Calculated properties

compound, symmetry, case, theory, remark, result, measured
NaCsSe, P4/nmm, -, DFT-PBEsol, -, direction-averaged hole mass mh (harmonic mean) 1.373 mₑ, -
RbBr, Fm-3m, on the lattice of KBr, DFT-PBE, -, direction-averaged hole mass mh (harmonic mean) 1.260 mₑ, -
Pb2HfTiO6, Pmm2, -, PBEsol+U, doubtful, direction-averaged hole mass mh (harmonic mean) 0.513 mₑ, -
Al2PAs, Pmn2_1, -, DFT-r2SCAN, doubtful, direction-averaged hole mass mh (harmonic mean) 0.458 mₑ, -
SnMoO5, P2_1/m, -0.8% biaxial strain in the (001) plane, DFT (LDA), doubtful, direction-averaged hole mass mh (harmonic mean) 3.075 mₑ, -
WMoS3Se, Cm, -, r2SCAN+rVV10, -, direction-averaged hole mass mh (harmonic mean) 0.688 mₑ, -
GaAl2P2Sb, Imm2, -, vdW-DF, -, direction-averaged hole mass mh (harmonic mean) 0.201 mₑ; G_VRH 38.84 GPa; E_VRH 95.98 GPa, -
Na2SiO3, Cmc2_1, +1.2% biaxial strain in the (010) plane, DFT-PBEsol, doubtful, direction-averaged hole mass mh (harmonic mean) 3.218 mₑ, -
alpha-quartz SiO2, P3221, -0.5% biaxial strain in the (0001) plane, DFT (LDA), doubtful, direction-averaged hole mass mh (harmonic mean) 3.175 mₑ, -
Mg2TiSiO6, R3, -1% uniaxial strain along [1-100], DFT-PBE, -, "direction-averaged hole mass mh (harmonic mean) 1.592 mₑ; strain energy 0.932 meV per atom; uniaxial stress (+ tensile, − compressive) -2.847 GPa", -
ZnSiN2, R-3m, -, DFT-PBEsol, -, direction-averaged hole mass mh (harmonic mean) 0.666 mₑ, -
LuBiGa2O6, P4/mmm, -, DFT-PBEsol, doubtful, direction-averaged hole mass mh (harmonic mean) 1.106 mₑ, -
Li2MnV3O8, R3m, at 8 GPa, DFT-PBE, doubtful: the gap is so narrow that the bands may be inverted, direction-averaged hole mass mh (harmonic mean) 1.966 mₑ, -
Fe2GeS2Se, Pc, -0.8% uniaxial strain along [001], AM05, doubtful, direction-averaged hole mass mh (harmonic mean) 0.793 mₑ, -
Zn3S2Se, P3m1, +2.4% biaxial strain in the (11-20) plane, DFT-PBEsol, -, direction-averaged hole mass mh (harmonic mean) 0.298 mₑ, -
MoSeS, P-3m1, +0.8% biaxial strain in the (0001) plane, r2SCAN+D3(BJ), -, direction-averaged hole mass mh (harmonic mean) 0.772 mₑ; strain energy 1.779 meV per atom; ⟨σ∥⟩ (tension positive) 2.006 GPa, -
Sr2TiSnO6, P4/mmm, -, DFT-PBEsol, doubtful, direction-averaged hole mass mh (harmonic mean) 1.076 mₑ, -
Ge2SSe, P2_1/m, -2.4% uniaxial strain along [100], PW91, -, direction-averaged hole mass mh (harmonic mean) 0.499 mₑ, -
GeSiS2Se2, C2, -0.5% uniaxial strain along [001], mBJ, doubtful, direction-averaged hole mass mh (harmonic mean) 0.826 mₑ, -
Ba3ZrTi2O9, Pmm2, +3.38% shear strain between [100] and [010], DFT-PBE, doubtful, direction-averaged hole mass mh (harmonic mean) 1.370 mₑ, -
HgZn2S3, P3m1, +1% biaxial strain in the (0001) plane, SCAN, -, direction-averaged hole mass mh (harmonic mean) 0.405 mₑ, -
Na4FeO3, Cc, "+2% uniaxial strain along [001], other dimensions held", DFT-r2SCAN, doubtful, direction-averaged hole mass mh (harmonic mean) 2.801 mₑ, -
BiPb2TaO6, Pmm2, -, mBJ, -, direction-averaged hole mass mh (harmonic mean) 1.473 mₑ, -
Sn5ZnO6, P4mm, -, r2SCAN+D3(BJ), -, direction-averaged hole mass mh (harmonic mean) 1.235 mₑ, -
21R-SiC, R3m, +4.5% shear strain between [0001] and [1-100], GFN1-xTB (tight binding), -, direction-averaged hole mass mh (harmonic mean) 0.901 mₑ, "SiC (6H, P63mc): hole mass = 1 m_e (p-type, Hall measurements)"
ZnSnO3, R3c, -1.2% biaxial strain in the (0001) plane, PW91, -, direction-averaged hole mass mh (harmonic mean) 2.025 mₑ, -
Ga4P2AsSb, Pm, -, DFT-r2SCAN, -, direction-averaged hole mass mh (harmonic mean) 0.138 mₑ; G_VRH 47.01 GPa; E_VRH 115.9 GPa; Poisson's ratio (Voigt–Reuss–Hill average) 0.233; Vickers hardness (empirical model) 7.099 GPa, -
Li4AgF5, I4/mmm, -, vdW-DF-cx, -, direction-averaged hole mass mh (harmonic mean) 1.020 mₑ, -
Ba2ZrTiO6, Fm-3m, -, DFT (LDA), doubtful, direction-averaged hole mass mh (harmonic mean) 1.159 mₑ, -
LaYAl2O6, R32, +1.2% uniaxial strain along [11-20], r2SCAN+D3(BJ), "doubtful: the cells may differ in a second way, such as a distortion that only some of them made, so their differences needn't come from the stated change", direction-averaged hole mass mh (harmonic mean) 1.074 mₑ; strain energy 1.003 meV per atom, -
YScGaN3, Imm2, at 5 GPa, GLLB-SC, -, direction-averaged hole mass mh (harmonic mean) 0.546 mₑ, -
tetragonal PbTiO3, P4mm, -2.4% biaxial strain in the (110) plane, DFT-PBE, -, direction-averaged hole mass mh (harmonic mean) 0.545 mₑ; strain energy 8.954 meV per atom; ⟨σ∥⟩ (tension positive) -4.280 GPa, -